According to DFT-PBE, La4AsN3 (Pm-3m) has a highest zone-centre vibration of the computed cell of 231.4 cm⁻¹.
According to SevenNet-l3i5 (machine-learned potential), TiHfPbSrO₆ (Pmmm, No. 47) has a highest zone-centre vibration of the computed cell of 779.6 cm⁻¹.
According to DFT-PBE, TiSiC₂ (P3m1, No. 156) has a highest zone-centre vibration of the computed cell of 742.6 cm⁻¹.
According to DFT-PBEsol, ordered KBr₀.₂₅Cl₀.₇₅ (Pm3̄m, No. 221) has a highest zone-centre vibration of the computed cell of 152.2 cm⁻¹ and an energy of mixing from KCl and KBr in the Fm-3m structure of 7.426 meV/atom.
According to PBE+D3(BJ), Ga₃In₅Te₂Se₂S₄ (P3m1, No. 156) has a highest zone-centre vibration of the computed cell of 276.3 cm⁻¹.
At the rigid-ion Morse (force field) level, ordered Sn₀.₅Si₀.₅O₂ (Cmmm, No. 65) shows a highest zone-centre vibration of the computed cell of 949.8 cm⁻¹.
According to DFT-PBEsol, CsCl-type CsBr (Pm-3m) has a highest zone-centre vibration of the computed cell of 80.41 cm⁻¹.
According to PET-MAD-S 1.6 (machine-learned potential), GaAl₃In₂As₆ (C2, No. 5) has a highest zone-centre vibration of the computed cell of 366.3 cm⁻¹ and an energy of mixing from InGa2As3 and InAl2As3 in the I-4m2 structure of 0.834 meV/atom.
At the PET-OMat-S (machine-learned potential) level, NbVO₅ (P2/m, No. 10) shows a highest zone-centre vibration of the computed cell of 985.4 cm⁻¹.
At the PET-MAD-S 1.6 (machine-learned potential) level, SiC₃ (P4̄m2, No. 115) shows a highest zone-centre vibration of the computed cell of 1107 cm⁻¹.
According to PBE+D3(BJ), As₂S₃ (C2/m, No. 12) has a highest zone-centre vibration of the computed cell of 340.2 cm⁻¹.
At the MACE-MPA-0 (machine-learned potential) level, Pb₂Cs₂Cl₃I₂Br (Pmmm, No. 47) shows a highest zone-centre vibration of the computed cell of 230.7 cm⁻¹.
According to SevenNet-0 (machine-learned potential), SnZrHf₂Pb₄O₁₂ (Amm2, No. 38) has a highest zone-centre vibration of the computed cell of 781.2 cm⁻¹.
According to PET-MAD-S 1.6 (machine-learned potential), Al₈C₃SiGe₂ (Cm, No. 8) has a highest zone-centre vibration of the computed cell of 771.3 cm⁻¹.
At the DFT-PBE level, ordered Hf₀.₂₅Zr₀.₇₅O₂ (I4̄2m, No. 121) shows a highest zone-centre vibration of the computed cell of 684.9 cm⁻¹ and an energy of mixing from HfO2 and ZrO2 in the P42/nmc structure of 0.221 meV/atom.
According to DFT-r2SCAN, Ga₂AsBr (Pmn2₁, No. 31) has a highest zone-centre vibration of the computed cell of 301.1 cm⁻¹.
According to DFT-PBE, SnSi₂O₆ (C2, No. 5) has a highest zone-centre vibration of the computed cell of 1057 cm⁻¹ and an energy of mixing from SiO2 and SnO2 in the P3121 structure of 11.66 meV/atom.
According to PET-OMAD-S (machine-learned potential), a sheet of Ta3PtS8 has a highest zone-centre vibration of the computed cell of 353.3 cm⁻¹.
At the PET-MAD-S 1.6 (machine-learned potential) level, Al₈C₃Si₂Ge (Cm, No. 8) shows a highest zone-centre vibration of the computed cell of 775.6 cm⁻¹.
At the PBE+D3(BJ) level, ordered Al₀.₅Ga₀.₅P (P4̄m2, No. 115) shows a highest zone-centre vibration of the computed cell of 448.2 cm⁻¹.
According to DFT-PBEsol, ordered PbSe₀.₅S₀.₅ (P4/mmm, No. 123) has a highest zone-centre vibration of the computed cell of 104.4 cm⁻¹.
At the DFT-PBEsol level, VInO₄ (I4₁/a, No. 88) shows a highest zone-centre vibration of the computed cell of 812.0 cm⁻¹.
According to MACE-MPA-0 (machine-learned potential), Hf2GeSiO8 (Imm2) has a highest zone-centre vibration of the computed cell of 839.8 cm⁻¹.
At the MACE-MPA-0 (machine-learned potential) level, ordered Ta₀.₂₅Nb₀.₇₅ (Fm3̄m, No. 225) shows a highest zone-centre vibration of the computed cell of 200.3 cm⁻¹ and an energy of mixing from Nb and Ta in the Im-3m structure of 0.883 meV/atom.